compound, space group, case, theory, remark, result
AgIn, -, "(100)-oriented slab, thickness: approx. 7 Å, indexing: ordered cell", r²SCAN+rVV10, -, density of states within about 0.2 eV of the Fermi energy 0.356 states/eV per atom
In, Im-3m, "(110) surface, 10.5 Å film", PW91, doubtful, density of states within about 0.2 eV of the Fermi energy 0.466 states/eV per atom
δ-WN, P-6m2, "(11-20) surface, 5.7 Å film", DFT (PBE), doubtful, density of states within about 0.2 eV of the Fermi energy 0.347 states/eV per atom
Ta2N, P-3m1, -, DFT (LDA), -, density of states within about 0.2 eV of the Fermi energy 0.390 states/eV per atom; average electron speed at the Fermi level 6.477 10⁵ m/s
CoNiSi2, -, "(010) film, about 12 Å thick (on the ordered crystal's own axes)", PW91, -, density of states within about 0.2 eV of the Fermi energy 0.476 states/eV per atom
CoNiAl2, P4/mmm, "(110) surface, 4.1 Å film", DFT (PBE), -, density of states within about 0.2 eV of the Fermi energy 0.789 states/eV per atom; highest spin moment of any atom 0.000 μB
W2Ag(001) surface, Fmmm, 6.9 Å thick film, DFT (PBEsol), -, density of states within about 0.2 eV of the Fermi energy 0.959 states/eV per atom
WGeSi, -, "(001)-oriented slab, ~12 Å thick ({110} of the parent tetragonal lattice), outermost Ge replaced by Pt", DFT (r2SCAN), -, density of states within about 0.2 eV of the Fermi energy 0.532 states/eV per atom